First-principles data

We ran HSE06 on monoclinic CaLa₂ZrO₆ (space group P2₁/c, No. 14) (remark: without LO-TO splitting) and found that its highest phonon wavenumber at q = 0 (without LO–TO splitting) is 667 cm-1. We ran a learned potential, on slabs that it relaxed and DFT didn't on cubic CaCu₄Sn (space group F4̄3m, No. 216) (face: (1 0 0)) and found that its area-weighted surface energy of the Wulff shape (MLIP-relaxed slabs, no DFT relaxation) is 1.39 J/m², its surface area share of the dominant form in the equilibrium morphology (slabs relaxed by ML potential, not DFT) is 59 %, its flatness of the Wulff construction from slabs optimized with a machine-learned interatomic potential and not with DFT is 1, its equilibrium morphology elongation (slabs optimised with an ML potential, not with DFT) is 1, its ECS sphericity from MLFF-relaxed slabs without DFT relaxation is 0.98 and its Wulff area fraction of {100} from slabs relaxed with a machine-learned potential and not with DFT is 6 %. When orthorhombic BaSb₂Te₄ (space group Pnma, No. 62) is calculated with r2SCAN+rVV10, the density is 5.99 g/cm³, the energy above the convex hull of competing phases is 12 meV per atom and the cohesive energy is 3.21 eV atom⁻¹. When monoclinic Ni₂Pt (space group P2₁/m, No. 11) is calculated with r²SCAN, the G is 94 GPa and the elastic modulus is 245 GPa. When In4Sn3Ta3S20 (space group P1) is calculated with r²SCAN, the bulk modulus B is 23 GPa. When monoclinic MgHf₄Nb₆Sn₄C₈ (space group P2/m, No. 10) is calculated with r²SCAN, the bulk modulus B is 138 GPa. When Sb4TeSe5 (space group C2/m) is calculated with r2SCAN+rVV10, the average volume per atom is 28.1 Å³/atom. When cubic Cs₂AgNdCl₆ (space group Fm3̄m, No. 225) is calculated with r2SCAN+rVV10, the formation enthalpy is -2.20 eV atom⁻¹. We ran r2SCAN+U on the (01-12) surface of CuAl3O6 (space group R3) and found that its surface energy γ is 1.67 J/m². We ran HSE06+D3 on trigonal W₆Mo₃Se₂₆S₁₆ (space group P3, No. 143) and found that its calculated direct band gap is 2.03 eV, its calculated band gap including spin-orbit coupling is 1.89 eV, its density is 5.41 g/cm³ and its energy above the convex hull of competing phases is 69 meV per atom. Measurements on SiC (R3m) find a band gap of 3.0 eV (33R, 4.2 K). When 33R-silicon carbide is calculated with HSE06, the calculated bandgap energy is 3.30 eV. We ran r2SCAN+rVV10 on the orthorhombic ordered Ge₀.₂₅Si₀.₇₅C (010) surface (space group Pmn2₁, No. 31) (against: water) and found that its E_vac − E_VBM (semilocal DFT) is 5.69 eV and its electron affinity (semilocal DFT) is 3.04 eV. We ran r2SCAN+rVV10 on orthorhombic In₂AlO₄F (space group Pnma, No. 62) and found that its net magnetic moment μ is 0.00 μB per atom. When a neutral O vacancy in BaSrPb2O6 (space group Pmn21) (O-rich) is calculated with r²SCAN, the E_form is 1.08 eV. When monoclinic Sr₃Sn₄As₄ (space group C2/m, No. 12) is calculated with r2SCAN+rVV10, the density is 5.45 g/cm³, the energy above the convex hull of competing phases is 50 meV per atom, the cohesive energy is 3.66 eV atom⁻¹ and the density of states at the Fermi level is 0.25 per eV per atom. We ran r²SCAN on orthorhombic Ti₅N₆ (space group Cmme, No. 67) and found that its density is 4.83 g/cm³, its energy above the convex hull of competing phases is 56 meV per atom, its cohesive energy is 6.49 eV atom⁻¹ and its density of states at the Fermi level is 0.21 per eV per atom. We ran r2SCAN+U on Mg4Fe8(SO4)7(SeO4)F8 (space group P1) and found that its G is 36 GPa and its elastic modulus is 93 GPa. When hexagonal rubidium auride (RbAu) (space group P6₃/mmc, No. 194) is calculated with HSE06, the calculated bandgap energy is 3.23 eV. When In3Sb4Se3 (space group P-3m1) is calculated with HSE06, the calculated bandgap energy is 0.47 eV. When tetragonal CrCo₄GeB₂ (space group I4/mcm, No. 140) is calculated with r²SCAN, the formation enthalpy is -0.10 eV atom⁻¹. We ran DD-r2SCANH with spin-orbit coupling on Tl2Ga2Se3S (space group Fmm2) and found that its E_g^dir − E_g (DD-r2SCANH) is 0.00 eV. We ran r²SCAN on hexagonal Al₄Mo₅ReN₁₂ (space group P6̄2m, No. 189) and found that its formation enthalpy is -0.88 eV atom⁻¹. When Sc2Ti3B2C4 (space group P63/mmc) is calculated with r²SCAN, the formation enthalpy is -0.85 eV atom⁻¹. We ran r2SCAN+rVV10 on rhombohedral Cs₁₁O₃Te₂ (space group R3̄c, No. 167) and found that its formation enthalpy is -1.09 eV atom⁻¹. When the rhombohedral KCoO₂ (101̄4) surface (space group R3̄m, No. 166) (no spin) is calculated with r2SCAN+U+rVV10, the surface energy γ is 0.88 J/m². When rhombohedral KTh₂Ga₂Sn₂N₂ (space group R3̄m, No. 166) is calculated with r2SCAN+rVV10, the calculated bandgap energy is 0.00 eV. We ran r²SCAN on triclinic Cs₄Cd₆S₉ (space group P1̄, No. 2) and found that its bulk modulus B is 22 GPa. When orthorhombic tungsten hexafluoride (WF₆) (space group Pnma, No. 62) is calculated with r²SCAN, the r2SCAN electronic dielectric constant is 2.31. When the tetragonal BiAuCl₄ (112) surface (space group P4₁22, No. 91) is calculated with r²SCAN, the surface energy γ is 0.10 J/m². When the (100) surface of CaTa2O6 (space group Pbcn) (against: InP) is calculated with r²SCAN, the E_vac − E_VBM (semilocal DFT) is 4.07 eV and the electron affinity (semilocal DFT) is -0.82 eV. We ran r²SCAN on the orthorhombic Ca₃CrN₃ (010) surface (space group Cmcm, No. 63) and found that its surface energy γ is 0.80 J/m². When NaAg3Ge2O6 (space group P1) is calculated with r²SCAN, the bulk modulus B is 64 GPa.